Calculated properties

[r²SCAN+SOC] C22H12S in P21, monoclinic: hole-band spin splitting = 0.00 meV, spin splitting of the conduction band = 0.00 meV
[r²SCAN shifted to the HSE06 gap] InBeLa3S7 in P63, hexagonal: zero-frequency electronic refractive index = 2.52, high-frequency dielectric constant ε∞ = 6.34, RI at 589 nm = 2.68, double refraction at long wavelengths = 0.008, birefringence Δn at 589 nm = 0.017, photon energy at which the direct absorption coefficient reaches 1 μm⁻¹ = 2.71 eV
[r²SCAN+rVV10] Al2BePo4 in I-4, tetragonal: electron effective mass in the ab plane = 0.11 m_0, electron effective mass along c = 0.34 m_0
[r2SCAN] VThO4Cl in C2/m, monoclinic: abs(CQ) for V = 6.67 MHz, highest ν_NQR(V) = 1.43 MHz, Vzz(Cl) = 4.13 ×10²¹ V/m², electric field gradient asymmetry η at the chlorine nucleus = 0.51, abs(CQ) for Cl = 8.15 MHz, highest ν_NQR(Cl) = 4.25 MHz
[HSE06] Bi2SrBaO6 in P21, monoclinic: computed Eg^dir = 1.99 eV, computed band gap in the presence of spin-orbit coupling = 1.02 eV, computed minimum direct band gap with spin-orbit coupling = 1.85 eV
[r²SCAN+rVV10] Zn2K2SbAs in P-6m2, hexagonal: E_form = -0.5 eV/atom
[r2SCAN] CaIn2Sn2 in Cmcm: real permittivity ε′ at 633 nm = -27, imaginary part of the dielectric constant at a wavelength of 633 nm = 21
[r²SCAN+rVV10] CaBi3 in P-1: computed band gap in the presence of spin-orbit coupling = 0.00 eV [measured: CaBi3 (phase not stated): band gap 0 eV (a metal, no gap)]
[r2SCAN] Al6Pd3Mg in P21/m, monoclinic: reflectance dip wavelength = 480 nm, reflectivity at the dip = 54 %
[r2SCAN] Ti2Ni in Fd-3m: μ_Ni = 0.04 μB
[r2SCAN] CaNi2Cu4 in I4/mmm: plasma energy ħω_p = 4.19 eV, Fermi-surface rms average of vF = 4.22 ×10⁵ m/s, product of electrical resistivity ρ and carrier mean free path λ = 12.4 ×10⁻¹⁶ Ω m², minimum plasma energy ħω_p = 3.57 eV, highest plasma frequency ωp in any direction = 4.47 eV, electrical resistivity times electron mean free path (ρ·λ) for transport along the best axis = 10.8 ×10⁻¹⁶ Ω m²
[r²SCAN+rVV10] AgCdGaTe3 in Cm: 46 component of the elastic stiffness tensor in Voigt notation = -5.1 GPa
[r²SCAN+rVV10] Y4Se2S in R-3m: spectral width of the hyperbolic regime = 0.00 eV, avg. Im ε_inter for λ from 800 to 2500 nm = 28
[r²SCAN+U] PaFeRbO4 in Imma, orthorhombic: me* = 8.30 m_0
[r2SCAN] Ga3RuTi2 in P63/mmc, hexagonal: plasma energy ħω_p = 2.06 eV, Fermi-surface rms average of vF = 2.36 ×10⁵ m/s, product of electrical resistivity ρ and carrier mean free path λ = 29.8 ×10⁻¹⁶ Ω m², minimum plasma energy ħω_p = 1.52 eV, highest plasma frequency ωp in any direction = 2.84 eV, electrical resistivity times electron mean free path (ρ·λ) for transport along the best axis = 17.4 ×10⁻¹⁶ Ω m²
[HSE06] MnCu2K2Br6 in C2/m, monoclinic: computed energy band gap = 3.0 eV
[r2SCAN] La6In2Al in P-62m: shear modulus of elasticity = 14.2 GPa, Young's modulus of elasticity = 38.1 GPa, Poisson coefficient = 0.34, volumetric mass density = 5.94 g/cc, inverse volume compressibility = 39.6 GPa, universal elastic anisotropy (AU) = 0.24
[r2SCAN] Y2NiCu2 in C2/m: shear modulus of elasticity = 21.3 GPa, Young's modulus of elasticity = 57.5 GPa, Poisson coefficient = 0.35, volumetric mass density = 6.35 g/cc, inverse volume compressibility = 54.3 GPa, universal elastic anisotropy (AU) = 1.6
[r2SCAN] SnNi2Y in P63/mmc, hexagonal: E_form = -0.5 eV/atom
[r2SCAN] Y2Ni4ZnGa3 in P-4m2: orbital-resolved DOS at EF for Y 4d (eV⁻¹ per Y atom) = 0.79, orbital-resolved DOS at EF for Ni 3d (eV⁻¹ per Ni atom) = 0.54, orbital-resolved DOS at EF for Zn 3d (eV⁻¹ per Zn atom) = 0.017, orbital-resolved DOS at EF for Ga 4s (eV⁻¹ per Ga atom) = 0.056, orbital-resolved DOS at EF for Ga 4p (eV⁻¹ per Ga atom) = 0.52
[r2SCAN] IrCaGeSi2 in I4mm, tetragonal: volume-normalized absorption cross section of a small nanosphere in water (400–700 nm) = 17 μm²/μm³, volume-normalized absorption cross section of a small nanosphere in water (700–1350 nm) = 5.2 μm²/μm³
[r2SCAN] Zn in C2/m, monoclinic: 11 component of the elastic stiffness tensor in Voigt notation = 81.2 GPa, 12 component of the elastic stiffness tensor in Voigt notation = 47.8 GPa, 13 component of the elastic stiffness tensor in Voigt notation = 71.6 GPa, 22 component of the elastic stiffness tensor in Voigt notation = 185 GPa, 23 component of the elastic stiffness tensor in Voigt notation = 72.5 GPa, 33 component of the elastic stiffness tensor in Voigt notation = 144 GPa
[r²SCAN+rVV10] Au3SnSb3 in P-1: plasma energy ħω_p = 3.33 eV, Fermi-surface rms average of vF = 5.16 ×10⁵ m/s, product of electrical resistivity ρ and carrier mean free path λ = 25.1 ×10⁻¹⁶ Ω m², minimum plasma energy ħω_p = 3.01 eV, highest plasma frequency ωp in any direction = 3.66 eV, electrical resistivity times electron mean free path (ρ·λ) for transport along the best axis = 20.9 ×10⁻¹⁶ Ω m²
[r²SCAN shifted to the HSE06 gap] RhPtCuS4 in Imma, orthorhombic: refractive index along the a axis at 589 nm = 4.52, refractive index along the b axis at 589 nm = 4.50, c-axis refractive index at 589 nm = 4.37
[r2SCAN] AuAgCu2 in Cm, monoclinic: volume-normalized absorption cross section of a small nanosphere in water (400–700 nm) = 30 μm²/μm³, volume-normalized absorption cross section of a small nanosphere in water (700–1350 nm) = 1.4 μm²/μm³
[r²SCAN+rVV10] AuLa2Sb4 in P-4m2, tetragonal: unscreened Drude ħω_p = 4.56 eV, minimum unscreened plasma energy over polarizations = 1.82 eV, energy of the lowest plasmon mode = 13.86 eV, solar absorptance at zero transmittance = 45 %, visible light transmittance of a 10 nm film = 37 %, spectral width of the hyperbolic regime = 0.13 eV
[r2SCAN] HfPb3Na2S6 in C2/m, monoclinic: energy above hull (E_hull) = 34 meV/atom, cohesive energy per atom = 4.05 eV/atom, volumetric mass density = 6.01 g/cc, ΔEf with SOC = -1.096 eV/atom
[r2SCAN] Au6SrGe in R-3m, rhombohedral: unscreened Drude ħω_p = 4.56 eV, minimum unscreened plasma energy over polarizations = 3.43 eV, energy of the lowest plasmon mode = 9.47 eV, plasmonic quality factor −ε1/ε2 at 633 nm = 0.27, solar absorptance at zero transmittance = 39 %, visible light transmittance of a 10 nm film = 24 %
[r2SCAN] CuPtZrHf in Amm2, orthorhombic: orbital-resolved DOS at EF for Hf 5d (eV⁻¹ per Hf atom) = 0.72, orbital-resolved DOS at EF for Zr 4d (eV⁻¹ per Zr atom) = 1.23, orbital-resolved DOS at EF for Pt 5d (eV⁻¹ per Pt atom) = 0.16, orbital-resolved DOS at EF for Cu 3d (eV⁻¹ per Cu atom) = 0.14
[HSE06] V4Sr7Te12O41 in P-1, triclinic: computed Eg^dir = 3.99 eV, computed band gap in the presence of spin-orbit coupling = 4.00 eV, computed minimum direct band gap with spin-orbit coupling = 4.00 eV
[r²SCAN+rVV10] PaMgRb2Se4 in P2/m, monoclinic: average volume of rubidium atoms by Bader partitioning = 28.1 Å3, average volume of magnesium atoms by Bader partitioning = 6.7 Å3, average volume of protactinium atoms by Bader partitioning = 21.5 Å3, average volume of selenium atoms by Bader partitioning = 38.3 Å3
[r2SCAN] Mg2La in P63/mmc, hexagonal: K0 = 36 GPa